* CuCr2Se4 [Fd-3m], -0.75% uniaxial strain along [111]: DFT-PBEsol lattice constant a 10.21 Å, density 6.025 g/cm³, mean distance to the nearest neighbour 2.381 Å, shortest distance from Cr to its first shell of neighbours 2.481 Å, longest distance from Cr to its first shell of neighbours 2.483 Å, mean transverse strain 0.257 % [lab value: unstrained CuCr2Se4 (spinel, Fd-3m): a = 10.356 Å, density = 5.818 g/cm³ (ceramic, X-ray density)]
* ordered Hf0.5Ti0.5Fe2 [P-3m1]: DFT-PBEsol (remark: doubtful: two programs disagree under PBEsol) magnetic moment 0.8 μB/atom
* VTiO4 [P212121]: DFT-PBEsol density of states within about 0.4 eV of the Fermi level 0.318 states/eV per atom, spin polarisation near the Fermi level 79.67 %, largest spin moment on one atom 0.804 μB
* Ta3NaK2O9 [P-3m1], (0001)-plane biaxial strain: -0.8%: DFT-PBEsol volume 12 Å³/atom
* GdSH [P4/nmm]: DFT-PBEsol calculated band gap 0.0 eV
* SnZn3S4 [Pm-3m]: PET-MAD-S 1.6 (machine-learned potential) shear modulus (Hill average) 38.57 GPa, Young's modulus (Hill average) 99.78 GPa, elastic constant C11 135.6 GPa, elastic constant C12 52.98 GPa, elastic constant C44 36.84 GPa, Poisson's ratio (Hill average) 0.293
* Bi2Zr3Sb [Cmcm]: M11-L density of states within about 0.4 eV of the Fermi level 0.531 states/eV per atom
* HfGeO4 [I-4m2]: evGW0@r2SCAN calculated smallest direct gap 5.999 eV
* Ga5NAs3Sb [R3m]: DFT-HSE06 calculated band gap 0.0 eV
* NiRhRu4 [P3m1]: PET-OMat-S (machine-learned potential) bulk modulus 268 GPa
* ordered In0.4Ga0.6P0.8As0.2 [Cm], P = 6 GPa: GLLB-SC calculated band gap 2.1 eV
* Ba2Ni2Pd2Sb3 [I-4m2], on the lattice of Ba2Pt2Pd2Sb3: PET-OMat-S (machine-learned potential) shear modulus (Hill average) 21.98 GPa, Young's modulus (Hill average) 57.35 GPa, elastic constant C11 77.92 GPa, elastic constant C12 27.08 GPa, elastic constant C13 38.72 GPa, elastic constant C33 77.43 GPa
* C22H14N2 [P21/c], at 2 GPa: r2SCAN+D3(BJ) (remark: without LO-TO splitting) highest zone-center phonon 3560 cm-1
* VTi2Se6 [C2/m]: rev-vdW-DF2 mean distance from the Ti site to its 8 nearest neighbours 2.763 Å
* Cu2PbO2 [I41/amd]: DFT-PBEsol formation energy -0.6 eV/atom
* Sn4HfS8Se2 [C2/m]: HSE06+D3(BJ) calculated smallest direct gap 1.816 eV